{"compound": "AlN (aluminum nitride)", "system": "nearest-neighbor Ga_Al–Li_Al pair, charge 0, spin 1, about Cs symmetry, nucleus: N with 3 Al at 1.89 to 1.92 Å and 1 Li at 2.21 Å, with the most spin", "method": "DD-PBE0 on HSE06 geometries", "isotropic ¹⁴N hyperfine coupling a [MHz]": 9.87, "axial ¹⁴N hyperfine coupling b (A∥ = a + 2b) [MHz]": 17.4, "quadrupole coupling eQVzz/h of ¹⁴N [MHz]": 5.56, "net spin on the atom (in its Voronoi cell) [electrons]": 0.748}
{"compound": "zinc-blende boron nitride", "system": "nearest-neighbor V_B–H_i pair, charge -1, spin 1/2, about Cs symmetry, nucleus: N with 4 B at 1.56 to 1.58 Å, 2.43 Å from the atom with the most spin, mean of 2 alike", "method": "r2SCAN on HSE06 geometries", "remark": "in a test radical the isotropic part was over 25% off the all-electron value", "isotropic ¹⁴N hyperfine coupling a [MHz]": 8.38, "axial ¹⁴N hyperfine coupling b (A∥ = a + 2b) [MHz]": 2.85}
{"compound": "GaN (gallium nitride)", "system": "nearest-neighbor Fe_Ga–Sn_Ga pair, charge +1, spin 5/2, about Cs symmetry, nucleus: N with 2 Ga at 1.96 Å, 1 Fe at 1.99 Å and 1 Sn at 2.04 Å, 1.99 Å from the atom with the most spin", "method": "DD-PBE0 on HSE06 geometries", "isotropic ¹⁴N hyperfine coupling a [MHz]": 5.25, "axial ¹⁴N hyperfine coupling b (A∥ = a + 2b) [MHz]": 0.99, "quadrupole coupling eQVzz/h of ¹⁴N [MHz]": 1.19, "net spin on the atom (in its Voronoi cell) [electrons]": 0.151}
{"compound": "β-Si3N4", "space_group": "P63/m", "system": "Ir on Si's site, charge 0, spin 1/2, about Cs symmetry, nucleus: N with 2 Si at 1.71 Å and 1 Ir at 1.86 Å, 1.86 Å from the atom with the most spin", "method": "r2SCAN on HSE06 geometries", "remark": "in a test radical the isotropic part was over 25% off the all-electron value", "isotropic ¹⁴N hyperfine coupling a [MHz]": 13.7, "axial ¹⁴N hyperfine coupling b (A∥ = a + 2b) [MHz]": 5.36}
{"compound": "Si2N2O", "space_group": "Cmc21", "system": "Al on Si's site next to P on Si's site, charge +1, spin 1/2, about C1 symmetry, nucleus: N with 2 Si at 1.69 to 1.71 Å and 1 Al at 1.80 Å, 2.88 Å from the atom with the most spin", "method": "DD-PBE0 on HSE06 geometries", "isotropic ¹⁴N hyperfine coupling a [MHz]": 5.59, "axial ¹⁴N hyperfine coupling b (A∥ = a + 2b) [MHz]": 2.73, "quadrupole coupling eQVzz/h of ¹⁴N [MHz]": -1.37, "net spin on the atom (in its Voronoi cell) [electrons]": 0.049}
{"compound": "α-Al2O3", "space_group": "R-3c", "system": "Hf on Al's site next to N on O's site, charge +1, spin 1/2, about C1 symmetry, nucleus: N with 3 Al at 1.91 to 2.06 Å and 1 Hf at 2.16 Å, part of the defect and with the most spin", "method": "r2SCAN on HSE06 geometries", "remark": "in a test radical the isotropic part was over 25% off the all-electron value", "isotropic ¹⁴N hyperfine coupling a [MHz]": 45.7, "axial ¹⁴N hyperfine coupling b (A∥ = a + 2b) [MHz]": 37.5}